* Pb6MgZnSe8 (#10): DFT-PBE (remark: doubtful: the gap is so narrow that the bands may be inverted) reciprocal of the direction-averaged inverse hole effective mass 0.143 m0
* CoAgCu (#44), at a pressure of 3 GPa: DFT (LDA) (remark: doubtful: the average over energy may be far from the value at the Fermi level itself, and can even change the other way) electronic DOS in a window of about ±0.2 eV centered on the Fermi energy 1.370 states/eV per atom